DFT results

Calculations on the recoil ejection of Si(OH) from the surface of Si(111), with one OH on each top Si atom (whole Si(OH) group kicked along the outward surface normal, 3 Si–Si bonds to the surface, group's Si atom 2.15 Å below the topmost atom, 1.15 nm² cell, 0 K) with PBEsol on r²SCAN geometries (remark: the same calculation in r2SCAN missed its lab check on differences between elements' cohesive energies) yield a frozen-atom removal energy (to take neutral Si(OH) far away with every atom frozen) of 5.91 eV. Calculations on the recoil ejection of F from the surface of Si0.5Ge0.5(100)-(2×1), with one H on each dimer atom, then modified (H replaced by F: 0.8 per nm²) (F atom 0.06 Å below the topmost atom, with 1 F-Si bond to the surface, recoil along the outward surface normal, 1.22 nm² cell, 0 K) with r²SCAN+rVV10 on r²SCAN geometries (remark: not checked against measurements) yield a frozen-atom removal energy (to take neutral F far away with every atom frozen) of 5.86 eV. Calculations on the recoil ejection of Cl from the surface of Cu(100), with half a layer of Cl in fourfold hollows (c(2×2)) (outward normal impulse on an outermost chlorine atom bound to the surface via 4 copper neighbors, 1.01 nm² simulation cell at 0 K) with PBEsol on r²SCAN geometries (remark: the same calculation in r2SCAN missed its lab check on differences between elements' cohesive energies) yield a frozen-atom removal energy (to take neutral Cl far away with every atom frozen) of 3.66 eV. With PBEsol on r²SCAN geometries, we obtain for the recoil ejection of F from the surface of fluorinated monoclinic HfO2(001), with 7.6 bridging F per nm² (kick 25° from the outward normal at a random open azimuth to the F atom, which has 2 F-Hf bonds to the surface and is outermost, 1.06 nm² cell at 0 K) (remark: not checked against measurements) a frozen-atom removal energy (to take neutral F far away with every atom frozen) of 7.58 eV. Calculations on the recoil ejection of F from the surface of fluorinated α-Al2O3(0001), with 5.1 terminal F and 5.1 bridging F per nm² (outermost F atom with 1 F-Al bond to the surface, recoil along the outward surface normal, 1.37 nm² cell, 0 K) with RPBE on r²SCAN geometries (remark: not checked against measurements) yield a frozen-atom removal energy (to take neutral F far away with every atom frozen) of 6.73 eV. Calculations on the recoil ejection of O from the surface of initially bare TiN(100), then modified (N replaced by 2 O: 8.4 per nm²) (outward normal impulse on an outermost oxygen atom bound to the surface via 2 titanium neighbors, 0.71 nm² simulation cell at 0 K) with r²SCAN+rVV10 on r²SCAN geometries (remark: not checked against measurements) yield a frozen-atom removal energy (to take neutral O far away with every atom frozen) of 9.32 eV. With r2SCAN meta-GGA, we obtain for the recoil ejection of Se from the surface of monolayer of WSe2 (kick 25° from the outward normal at a random open azimuth to the Se atom, which has 3 Se-W bonds to the surface and is outermost, 1.51 nm² cell at 0 K) (remark: not checked against measurements) a frozen-atom removal energy (to take neutral Se far away with every atom frozen) of 5.82 eV. Calculations on the recoil ejection of Cl from the surface of initially clean Ru(0001) with 1.3 Cl atoms added per nm² (outward normal impulse on an outermost chlorine atom bound to the surface via 3 ruthenium neighbors, 0.76 nm² simulation cell at 0 K) with r2SCAN meta-GGA (remark: this method missed its lab check on differences between elements' cohesive energies) yield a frozen-atom removal energy (to take neutral Cl far away with every atom frozen) of 3.90 eV. Calculations on the recoil ejection of H from the surface of β-Si₃N₄(0001) with NH₂ and NH coverages of 6.0 and 6.0 nm⁻² (outermost H atom with 1 H-N bond to the surface, recoil along the outward surface normal, 1.50 nm² cell, 0 K) with r2SCAN meta-GGA (remark: not checked against measurements) yield a frozen-atom removal energy (to take neutral H far away with every atom frozen) of 4.90 eV. With PBEsol on r²SCAN geometries, we obtain for the recoil ejection of CH3 from the surface of amorphous SiO2 with 4.1 Si-CH3 per nm² (outward momentum normal to the surface imparted to the entire CH₃ moiety, attached via 1 C–Si bond with its C lying 0.82 Å beneath the topmost atom, 1.45 nm² simulation cell, 0 K) (remark: not checked against measurements; a learned potential made the glass) a frozen-atom removal energy (to take neutral CH3 far away with every atom frozen) of 4.75 eV. Calculations on the recoil ejection of F from the surface of fluorinated monoclinic ZrO2(001), with 7.5 bridging F per nm² (outward normal impulse on an outermost fluorine atom bound to the surface via 2 zirconium neighbors, 1.07 nm² simulation cell at 0 K) with r2SCAN meta-GGA (remark: not checked against measurements) yield a frozen-atom removal energy (to take neutral F far away with every atom frozen) of 7.03 eV. Calculations on the recoil ejection of CH from the surface of 4H-SiC(000-1), with one H on each top C atom (surface-normal impulse toward the vacuum on all of CH, linked to the slab by 3 C–Si bonds, its C located 1.10 Å below the uppermost atom, 0.98 nm² cell at 0 K) with HSE06 on r²SCAN geometries (remark: not checked against measurements) yield a frozen-atom removal energy (to take neutral CH far away with every atom frozen) of 10.57 eV. Calculations on the recoil ejection of SO from the surface of monolayer of MoS2, then modified (added O: 0.7 per nm²) (surface-normal impulse toward the vacuum on all of SO, linked to the slab by 3 S–Mo bonds, its S located 1.47 Å below the uppermost atom, 1.40 nm² cell at 0 K) with PBEsol on r²SCAN geometries (remark: not checked against measurements) yield a frozen-atom removal energy (to take neutral SO far away with every atom frozen) of 4.15 eV. Calculations on the recoil ejection of Al from the surface of clean (111)-oriented aluminum surface (kick 25° from the outward normal at a random open azimuth to the Al atom, which has 9 Al-Al bonds to the surface and is outermost, 0.83 nm² cell at 0 K) with r2SCAN meta-GGA (remark: this method missed its lab check on differences between elements' cohesive energies) yield a frozen-atom removal energy (to take neutral Al far away with every atom frozen) of 4.20 eV. Calculations on the recoil ejection of F from the surface of rearranged form of fluorinated β-Ga2O3(010), with terminal F and bridging F (outermost F atom with 1 F-Ga bond to the surface, recoil along the outward surface normal, 1.37 nm² cell, 0 K) with HSE06 on r²SCAN geometries (remark: not checked against measurements) yield a frozen-atom removal energy (to take neutral F far away with every atom frozen) of 5.06 eV. With r2SCAN meta-GGA, we obtain for the recoil ejection of P from the surface of clean GaP(110) (P recoil perpendicular to and away from the surface, site 0.01 Å below the outermost atom, 3 P–Ga surface bonds, cell area 1.25 nm², 0 K) (remark: not checked against measurements) a frozen-atom removal energy (to take neutral P far away with every atom frozen) of 6.26 eV.